Relaxed structures from a DFT study of a Ga vacancy near the interface of Al2O3 on In0.5Ga0.5As(110)

They can include metastable forms and reference structures, such as a clean host or a free molecule. Learned potentials proposed many of the starting structures, and made any amorphous part.

A periodic cell (Al120As108Ga59H8In48O180, charge -2, net moment 1 μB), relaxed in HSE06:
523
Lattice="11.849 12.4576 0 -11.849 12.4576 0 0.4713 -0.3127 30.4117" pbc="T T T"
As 1.655 16.603 0.136
As 1.647 4.137 0.16
As 1.624 8.246 0.197
As -4.484 8.265 0.189
As 7.358 8.268 0.192
As 1.626 20.707 0.19
As -10.217 12.459 0.314
As 1.636 12.457 0.303
As -4.048 16.604 0.436
As 7.81 16.602 0.439
Ga 3.091 6.205 0.5
Ga 3.099 18.666 0.486
Ga -2.949 6.458 0.676
Ga -2.901 10.032 0.736
Ga 8.946 10.026 0.737
Ga -2.781 14.37 0.656
Ga 9.068 14.372 0.667
Ga -2.958 18.911 0.677
Ga -9.12 10.313 0.84
Ga 2.728 10.315 0.833
As -4.106 12.283 0.831
As 7.748 12.285 0.833
Ga -9.086 14.568 0.9
Ga 2.763 14.573 0.874
H -3.281 12.308 2.105
H 8.565 12.295 2.111
In 0.234 4.144 2.378
In 0.232 16.597 2.356
In 0.273 20.681 2.446
In -5.785 8.223 2.482
In 0.275 8.237 2.455
In 6.054 8.229 2.483
In -11.676 12.374 2.505
In 0.171 12.377 2.495
In -5.732 16.636 2.523
In 6.107 16.634 2.51
As -1.354 2.045 2.637
As -1.403 6.209 2.569
As 4.438 6.179 2.587
As -7.436 10.273 2.613
As -1.395 10.256 2.647
As 4.397 10.275 2.624
As -1.349 14.504 2.606
As -7.376 14.578 2.638
As 4.457 14.584 2.631
As 4.437 18.638 2.58
As -1.41 18.664 2.565
As -1.393 22.713 2.647
In -5.983 12.401 2.74
In 5.84 12.408 2.704
As 1.707 4.119 4.591
Ga -2.82 6.201 4.646
As 1.736 8.225 4.636
As -4.221 8.255 4.596
As 7.627 8.255 4.594
As -10.114 12.407 4.625
As 1.683 12.414 4.65
As -4.162 16.553 4.604
As 1.673 16.584 4.585
As 7.656 16.574 4.623
As 1.738 20.684 4.619
Ga 3.134 6.16 4.675
Ga -8.771 10.308 4.706
Ga -2.855 10.339 4.68
Ga 3.042 10.332 4.711
Ga 8.993 10.324 4.667
As -4.233 12.425 4.687
As 7.596 12.412 4.674
Ga -8.755 14.512 4.724
Ga -2.747 14.478 4.699
Ga 3.037 14.515 4.696
Ga 8.998 14.486 4.656
Ga -2.819 18.646 4.658
Ga 3.112 18.605 4.66
In 0.026 16.436 6.649
As -1.473 2.026 6.715
In 0.117 4.113 6.678
As 4.49 6.145 6.739
As -1.475 6.186 6.721
In -5.809 8.236 6.7
In 6.045 8.249 6.697
In 0.089 8.291 6.68
As -7.369 10.34 6.723
As 4.447 10.334 6.735
As -1.497 10.363 6.733
In -11.715 12.415 6.701
In -0.007 12.545 6.694
In -5.729 16.519 6.718
In 6.041 16.554 6.709
As -1.46 18.623 6.719
As 4.443 18.62 6.729
In 0.108 20.697 6.671
As -1.469 22.8 6.709
In 6.023 12.425 6.777
As -7.353 14.454 6.764
As 4.42 14.495 6.758
In -5.698 12.377 6.892
As -1.701 14.517 6.894
As 1.701 4.101 8.775
Ga -2.853 6.173 8.798
Ga 3.069 6.18 8.768
As -4.207 8.237 8.771
As 1.691 8.259 8.758
As 7.646 8.276 8.774
Ga -8.763 10.313 8.764
Ga -2.958 10.399 8.776
Ga 3.02 10.364 8.766
Ga 9.006 10.351 8.774
As -10.124 12.411 8.78
As 1.628 12.43 8.774
As 7.633 12.423 8.835
As -4.014 12.599 8.837
Ga -8.747 14.497 8.823
Ga 3.002 14.498 8.818
Ga 9.007 14.487 8.795
As 7.634 16.549 8.793
As -4.154 16.585 8.819
As 1.62 16.553 8.772
Ga 3.019 18.6 8.764
Ga -2.824 18.657 8.805
As 1.692 20.711 8.756
As -1.72 14.543 10.696
As 4.471 6.156 10.804
In -5.82 8.235 10.831
In 6.033 8.249 10.84
In 0.093 8.303 10.844
As -7.37 10.339 10.797
As 4.452 10.338 10.785
As -1.518 10.362 10.815
In -5.719 12.387 10.78
In -0.025 12.547 10.841
As 4.432 18.625 10.798
As -1.488 22.802 10.838
In 0.13 -0.044 10.858
As -1.477 2.035 10.87
In 0.126 4.106 10.876
As -1.471 6.185 10.874
In 6.008 12.436 10.902
As -7.374 14.448 10.897
As 4.403 14.49 10.891
In 0.034 16.44 10.899
In -5.77 16.521 10.886
In 6.017 16.548 10.863
As -1.456 18.629 10.887
In 0.114 20.715 10.85
Ga -2.95 10.381 12.827
Ga 3.118 10.352 12.847
Ga 8.899 10.359 12.84
As 1.766 4.093 12.936
Ga -2.873 6.183 12.929
Ga 3.104 6.182 12.854
As -4.254 8.242 12.94
As 7.592 8.239 12.949
As 1.741 8.267 12.885
Ga -8.689 10.327 12.858
As -10.101 12.378 12.929
As 1.693 12.393 12.88
Ga -2.8 14.484 12.887
Ga 8.964 14.494 12.923
As 1.733 16.555 12.931
Ga -2.872 18.629 12.927
Ga 3.082 18.627 12.851
As 1.746 20.727 12.897
As -4.278 12.469 12.991
As 7.567 12.453 13.003
Ga -8.72 14.456 12.988
Ga 3.071 14.461 13.001
As -4.238 16.557 13.013
As 7.587 16.573 12.971
As -1.591 10.301 14.847
As -1.398 2.062 14.917
In 0.085 8.336 14.917
As -7.278 10.405 14.885
As 4.551 10.407 14.87
In -0.009 12.36 14.859
In 11.842 12.35 14.864
In 0.086 20.778 14.922
As -1.588 22.752 14.852
In 0.188 4.114 15.011
As -1.426 6.18 14.97
As 4.357 6.172 14.98
In -5.858 8.223 15.025
In 5.978 8.229 15.031
As -1.405 14.518 14.961
In 0.184 16.56 15.025
As -1.428 18.633 14.977
As 4.359 18.634 14.965
As -7.398 14.458 15.148
As 4.433 14.455 15.14
In 5.96 16.549 15.055
In -5.866 16.555 15.081
In -5.596 12.459 15.282
In 6.219 12.458 15.301
Ga 2.589 6.458 16.694
Ga -8.845 10.292 16.735
Ga 3.001 10.302 16.737
Ga 2.601 18.908 16.689
Ga -2.912 10.289 16.924
Ga 8.93 10.278 16.927
As -10.248 12.362 16.924
As 1.599 12.366 16.927
As 7.863 16.351 16.923
Ga -2.851 6.065 16.974
Ga -9.05 14.477 17.01
Ga 2.792 14.485 17.016
As -3.972 16.336 16.96
Ga -2.847 18.511 16.981
As 1.349 8.484 17.138
As 1.355 20.932 17.139
As -4.286 8.097 17.165
As 7.559 8.092 17.165
Ga -2.328 14.294 17.229
Ga 9.476 14.321 17.174
As 1.463 4.245 17.322
As 1.477 16.71 17.329
As -4.039 12.462 17.442
As 7.812 12.464 17.432
H -7.911 10.391 18.021
H 3.95 10.388 18.011
H 7.112 16.441 18.233
O 3.567 6.631 18.334
O -1.518 9.971 18.301
H -4.716 16.46 18.274
O 3.581 19.09 18.329
O -1.521 22.417 18.298
O -1.135 2.747 18.416
O -1.099 15.235 18.448
O -1.909 5.513 18.832
O -8.46 13.9 18.902
O 3.394 13.903 18.905
O -1.894 17.982 18.854
Al -0.591 4.35 19.003
Al -0.558 16.842 19.049
O -1.393 12.899 19.091
O 10.44 12.873 19.11
O -6.88 16.513 19.142
O 4.975 16.511 19.145
Al -0.86 11.318 19.219
Al 10.991 11.302 19.219
Al -9.756 12.587 19.285
Al 2.097 12.594 19.287
Al 3.777 5.275 19.405
Al 3.781 17.731 19.399
Al 3.858 7.843 19.573
Al -4.807 8.43 19.616
Al 7.036 8.433 19.616
O -6.685 9.017 19.588
O 5.161 9.019 19.586
Al 3.863 20.297 19.572
Al -2.111 9.09 19.735
O -3.803 9.857 19.7
O 8.044 9.86 19.694
O 0.798 11.164 19.743
Al -2.116 21.541 19.736
O 0.8 23.609 19.736
Al -0.714 1.776 19.942
O -3.084 7.644 19.875
O -3.094 20.102 19.881
Al -0.698 14.25 19.955
Al -7.837 15.129 19.994
Al 4.015 15.13 19.998
O -5.582 11.555 20.077
O 6.266 11.557 20.074
O 2.775 4.069 20.239
Al -2.849 6.009 20.244
O 2.78 16.53 20.243
O 1.089 1.345 20.265
Al -6.993 10.603 20.336
Al 4.855 10.605 20.335
O -8.647 11.274 20.264
O 3.204 11.279 20.262
O 1.099 13.809 20.276
Al -2.853 18.468 20.254
O 2.307 8.374 20.357
O -5.921 14.748 20.421
O 5.935 14.748 20.424
Al -5.621 16.466 20.395
Al 6.231 16.466 20.402
O 0.74 18.171 20.442
O 2.306 20.819 20.356
O -4.504 5.37 20.537
O 0.757 5.732 20.456
O 4.518 6.492 20.517
Al 1.895 10.107 20.548
O -4.509 17.83 20.544
O 4.521 18.946 20.517
Al 1.897 22.555 20.546
O -0.919 3.589 20.689
O -0.564 8.526 20.687
O -0.906 16.052 20.722
O -0.566 20.973 20.684
O -1.782 10.714 20.779
O 10.066 10.698 20.78
Al -3.749 11.188 20.77
Al 8.104 11.186 20.77
Al -5.535 13.123 20.762
Al 6.315 13.122 20.766
Al 0.806 7.404 20.925
Al 0.8 19.849 20.916
O -3.809 12.97 21.125
O 8.041 12.966 21.128
O -5.154 7.934 21.393
O 6.689 7.937 21.393
Al 1.664 4.617 21.496
Al 1.662 17.068 21.499
Al 5.929 6.312 21.603
Al 5.93 18.77 21.604
O -1.181 13.656 21.707
O 10.667 13.662 21.708
O -8.314 14.586 21.678
O 3.543 14.59 21.683
Al 1.84 1.781 21.787
Al 1.85 14.237 21.799
O -2.011 5.914 21.862
O -6.414 16.952 21.917
O 5.442 16.953 21.922
O -2.019 18.373 21.874
Al -0.668 9.933 21.982
Al -0.666 22.382 21.982
O -6.873 10.176 22.111
O 4.975 10.179 22.111
O -6.61 12.862 22.08
O 5.241 12.862 22.084
Al -1.617 4.18 22.219
O 1.191 9.951 22.162
Al -2.839 13.856 22.238
Al 9.009 13.857 22.239
Al -1.624 16.64 22.237
O 1.192 22.402 22.16
O -4.096 10.473 22.401
O 7.753 10.471 22.401
O 1.126 3.197 22.514
Al -5.396 9.244 22.548
Al 6.45 9.244 22.548
O 1.137 15.652 22.527
O -3.101 15.59 22.611
O 8.751 15.591 22.606
O 2.62 5.424 22.738
O 0.576 7.093 22.739
O 2.62 17.884 22.733
O 0.575 19.537 22.73
Al -1.215 7.141 22.999
O -10.442 12.956 22.963
O 1.412 12.954 22.969
Al -7.035 14.418 22.995
Al 4.819 14.42 22.999
Al -1.214 19.594 23.005
Al -0.384 12.872 23.067
Al 11.461 12.87 23.064
O 5.19 6.582 23.173
O -1.429 8.868 23.192
Al -7.094 11.599 23.24
Al 4.757 11.599 23.244
O 5.189 19.041 23.173
O -1.425 21.322 23.195
Al 4.317 5.019 23.34
O -0.808 11.231 23.3
O 11.041 11.228 23.296
Al 4.317 17.477 23.34
O -0.717 4.372 23.715
Al 1.964 9.656 23.726
O -2.909 12.884 23.717
O 8.942 12.883 23.718
O -0.715 16.829 23.727
Al 1.964 22.113 23.725
O 2.893 8.175 23.839
O 2.89 20.631 23.837
Al 1.964 6.613 23.926
O -5.404 14.416 23.888
O 6.452 14.418 23.888
Al 1.963 19.069 23.924
Al -3.896 11.378 23.952
Al 7.955 11.376 23.95
O -7.575 15.864 24.046
O -8.649 10.892 24.137
O 3.201 10.894 24.14
Al -4.253 15.746 24.111
Al 7.603 15.749 24.108
O 4.277 15.865 24.05
O -5.715 8.719 24.18
O 6.135 8.72 24.181
O -5.594 11.681 24.189
O 6.258 11.682 24.191
O -7.765 13.182 24.158
O 4.09 13.183 24.163
Al 0.465 2.983 24.296
Al 0.47 15.44 24.307
O -0.667 1.545 24.378
Al 4.526 7.637 24.406
O -0.668 14.006 24.379
Al 4.524 20.096 24.405
Al -9.508 13.015 24.486
Al 2.346 13.012 24.493
O -1.725 6.694 24.617
Al -1.132 10.031 24.6
O -1.723 19.151 24.623
Al -1.131 22.488 24.6
O -4.919 17.198 24.655
O 6.938 17.2 24.654
O 3.598 6.02 24.915
O 0.695 9.678 24.917
O 3.595 18.477 24.913
O 0.695 22.136 24.917
O 2.061 2.231 24.955
O -2.983 10.272 24.956
O 8.868 10.27 24.956
O 2.065 14.686 24.961
Al -2.347 13.73 25.23
Al 9.505 13.728 25.231
Al -0.614 5.325 25.258
Al -5.848 13.118 25.27
Al 6.006 13.121 25.27
O -3.031 15.366 25.35
O 8.822 15.365 25.35
Al -0.61 17.781 25.267
O 0.906 6.386 25.396
O 0.906 18.847 25.397
Al -8.159 15.238 25.577
Al 3.692 15.239 25.582
O 0.244 3.832 25.854
Al -5.297 8.493 25.897
Al 6.554 8.493 25.898
O 0.251 16.29 25.863
Al -8.528 11.033 25.979
Al 3.322 11.029 25.982
O -9.802 12.256 26.042
O 2.051 12.253 26.047
O -4.133 12.92 25.956
O 7.721 12.921 25.957
O -4.323 6.998 26.067
Al -2.573 7.018 26.15
O -7.028 8.162 26.122
O 4.823 8.16 26.124
O -4.322 19.456 26.068
Al -2.573 19.475 26.154
O -6.916 11.46 26.298
O 4.934 11.457 26.3
O -6.838 14.252 26.332
O 5.018 14.254 26.334
Al -4.998 17.755 26.285
Al 6.853 17.755 26.284
O -1.077 10.306 26.371
O -1.076 22.768 26.37
Al 3.779 5.604 26.645
Al 3.778 18.063 26.644
O 2.989 3.979 26.736
O 2.991 16.438 26.741
O -1.651 5.634 26.753
O 2.523 9.703 26.82
Al 0.654 9.94 26.771
Al -2.865 10.088 26.78
Al 8.986 10.089 26.78
O -1.652 18.091 26.758
O 2.522 22.166 26.82
Al 0.653 22.4 26.771
O -4.712 9.806 26.911
O 7.139 9.807 26.913
O -1.767 13.866 26.876
O 10.085 13.864 26.879
O 5.371 5.427 27.068
Al 1.18 6.81 27.143
O 5.371 17.884 27.063
Al 1.179 19.271 27.144
Al -2.867 15.497 27.155
Al 8.983 15.496 27.154
Al 1.319 3.66 27.254
O -2.398 8.358 27.271
Al 1.323 16.119 27.271
O -2.397 20.818 27.274
O 2.898 6.957 27.43
O 2.897 19.418 27.428
Al 3.739 8.559 27.512
O -4.12 16.753 27.479
O 7.729 16.751 27.48
Al 3.737 21.019 27.511
O 0.299 8.268 27.578
O 0.3 20.73 27.579
Al -6.088 10.726 27.677
Al 5.762 10.724 27.679
Al -3.925 12.791 27.72
Al 7.926 12.79 27.721
O 0.943 1.967 27.819
Al -10.09 12.767 27.836
Al 1.761 12.763 27.845
O 0.944 14.421 27.821
O 0.74 5.262 27.945
O 0.738 17.727 27.948
O 0.501 11.44 27.955
O -2.776 11.456 27.965
O 9.076 11.458 27.97
O 0.498 23.905 27.958
Al -6.886 13.656 28.078
Al 4.968 13.657 28.078
Al -0.765 1.845 28.242
O -8.449 12.987 28.232
O 3.405 12.993 28.23
Al -0.764 14.3 28.238
O -1.445 3.496 28.306
Al -0.995 5.2 28.344
O -5.563 12.325 28.285
O 6.289 12.323 28.287
O -3.808 14.438 28.269
O 8.045 14.437 28.271
O -1.443 15.953 28.306
Al -0.997 17.658 28.349
O -7.103 9.574 28.463
O 4.747 9.571 28.465
Al -1.188 8.244 28.615
Al -1.187 20.703 28.618
Al -1.128 11.468 28.776
Al 10.722 11.472 28.784
Al -4.896 15.767 28.857
Al 6.958 15.765 28.859
O -6.416 15.018 29.01
O 5.438 15.016 29.016
O -1.339 6.596 29.337
O -1.343 19.057 29.339
O -1.272 9.803 29.475
O -1.15 13.146 29.482
O 10.697 13.153 29.495
O -1.271 22.262 29.48
H 4.64 18.374 29.74
H 4.63 5.897 29.752
